[PBE] Tm3CoGa8Ge2 (space group Pmmm): formation energy per atom = -0.39 eV atom⁻¹
[LDA] CoNiSn2 (space group P4/mmm) (remark: doubtful: it includes the strain energy of another functional's geometry): formation energy per atom = 0.06 eV atom⁻¹